MgRh3 [Imm2, #44], He_i defect by r2SCAN -> Δμ_tot of the cell upon incorporation of a single He atom 0.00 μ_B
Zr5Al3N [P63/mcm, #193], He_i defect by r2SCAN -> Δμ_tot of the cell upon incorporation of a single He atom 0.00 μ_B
HfAsS [Immm, #71], He_i defect by r2SCAN -> Δμ_tot of the cell upon incorporation of a single He atom 0.00 μ_B
ZrAl4C4 [P-3m1], interstitial He by r2SCAN -> Δμ_tot of the cell upon incorporation of a single He atom 0.00 μ_B